Calculated properties

* Ga2 Pt2 Sc1 Zn2(0001) surface (space group #166), thickness t = 13.8 Å: DFT (PBEsol) DOS within ~0.2 eV of E<sub>F</sub> 0.489 states/eV per atom
* Au2 Cu1(001) surface (space group #139), thickness t = 5.7 Å: hybrid DFT (HSE06) DOS within ~0.2 eV of E<sub>F</sub> 0.250 states/eV per atom
* In1 Pt1 Zr1(110) surface (space group #216), thickness t = 6.7 Å: SG4 DOS within ~0.2 eV of E<sub>F</sub> 1.293 states/eV per atom
* Pt4 Ru1 W5(101) surface (space group #123), thickness t = 10.8 Å: DFT (LDA) DOS within ~0.2 eV of E<sub>F</sub> 0.954 states/eV per atom
* Cu2 Ga1 Ti1(110) surface (space group #225), thickness t = 8.4 Å: WC DOS within ~0.2 eV of E<sub>F</sub> 0.600 states/eV per atom
* Hf1 Pd4 Pt3(010) surface (space group #71), thickness t = 4.0 Å: hybrid DFT (HSE06) (remark: doubtful) DOS within ~0.2 eV of E<sub>F</sub> 0.334 states/eV per atom
* Cu1 Sr2(101) surface (space group #140), thickness t = 12.9 Å: DFT (r2SCAN) DOS within ~0.2 eV of E<sub>F</sub> 0.743 states/eV per atom
* As1 Sn3 Te2(110) surface (space group #139), thickness t = 6.1 Å: DFT (PBEsol) (remark: doubtful) DOS within ~0.2 eV of E<sub>F</sub> 0.448 states/eV per atom
* Co4 Fe1 Ni7(001) surface (space group #2), thickness t = 12.0 Å: BEEF-vdW DOS within ~0.2 eV of E<sub>F</sub> 1.101 states/eV per atom, spin polarization P close to the Fermi level -73.59 %, maximum spin magnetic moment on a single atom 2.756 Bohr magnetons
* Co3 Ni4 V1 (space group #139): BEEF-vdW DOS within ~0.2 eV of E<sub>F</sub> 1.153 states/eV per atom, spin polarization P close to the Fermi level -46.20 %, maximum spin magnetic moment on a single atom 1.723 Bohr magnetons
* Hg1 Ti1, film with its surfaces parallel to the (101) planes, thickness of about 14 Å, with substitution of the outermost Hg by Ag: hybrid DFT (HSE06) DOS within ~0.2 eV of E<sub>F</sub> 0.417 states/eV per atom, spin polarization P close to the Fermi level 17.68 %, maximum spin magnetic moment on a single atom 1.676 Bohr magnetons
* Ga1 Rh1 Zr4(100) surface (space group #97), thickness t = 13.3 Å: hybrid DFT (HSE06) DOS within ~0.2 eV of E<sub>F</sub> 0.663 states/eV per atom